Simulation summary

formula & symmetry & theory & remark & computed energy gap [eV] \\
\hline
Ba$_{5}$Si$_{3}$F & I4/mcm & DFT-HSE06 & - & 0.00 \\
KLaSiC$_{4}$N$_{8}$ & P2$_{1}$2$_{1}$2 & DFT-HSE06 & - & 5.23 \\
Ba3ScMo2O9 & Cm & r2SCAN+U & - & 1.12 \\
Tl3Pm2TbTe6 & C2/m & r2SCAN+rVV10 & 4f levels left out & 0.70 \\
Rh$_{8}$Bi$_{8}$O$_{27}$ & R3m & DFT-HSE06 & - & 0.00 \\
Rb$_{2}$CsAt$_{3}$ & P-3m1 & DFT-HSE06 & - & 4.00 \\
Sn$_{2}$ZnNa$_{4}$Rb$_{2}$ & C2/m & DFT-HSE06 & - & 0.00 \\
NbZr$_{2}$Y$_{3}$N$_{6}$ & C2/m & DFT-HSE06 & - & 0.00 \\
Sc$_{4}$CSeS$_{2}$ & P2/m & DFT-r2SCAN & - & 0.00 \\
Ru3P2 & P-3m1 & DFT-HSE06 & - & 0.00 \\
Co$_{2}$CaN$_{2}$ & I4/mcm & DFT-HSE06 & - & 0.00 \\
C$_{11}$H$_{16}$O$_{6}$ & P2$_{1}$ & DFT-HSE06 & - & 5.82 \\
BaLu2Se4 & Pnma & DFT-HSE06 & - & 2.08 \\
KPuO$_{5}$C & P6$_{3}$/mmc & r2SCAN+U & - & 2.91 \\
GdNdLi$_{2}$F$_{8}$ & I-4 & DFT-r2SCAN & 4f levels left out & 6.59 \\
Zr$_{2}$NpK$_{2}$S$_{6}$ & C2/m & DFT-HSE06 & - & 0.00 \\
LiAgCl2 & I-42d & DFT-HSE06 & - & 4.11 \\
GaKCs$_{2}$H$_{6}$ & Fm-3m & DFT-HSE06 & - & 2.84 \\
RbK3Na2Cl6 & C2/m & DFT-HSE06 & - & 6.38 \\
CaIrF6·2H2O & P21/c & DFT-r2SCAN & - & 0.60 \\
Nd(NH$_{2}$SO$_{3}$)$_{3}$·2H$_{2}$O & P-1 & r2SCAN+rVV10 & 4f levels left out & 6.19 \\
Yb2MgSe4 & Fd-3m & DFT-HSE06 & - & 1.62 \\
NaGaO2 & Pna21 & DFT-HSE06 & - & 4.66 \\
RbLiBaF4 & Cmcm & DFT-HSE06 & - & 8.83 \\